| compound | space group | system | method | result |
|---|---|---|---|---|
| intermetallic Ta3Mo5 | Fmmm | at the lattice parameters of W3Mo5 | GGA-PBEsol | electron-phonon mass enhancement parameter λ 0.253; mean free path of electrons at 300 K 19.01 nm |
| silver tantalum oxide (Ag7TaO6) | R3 | - | optB88-vdW | calculated energy gap 0.37 eV |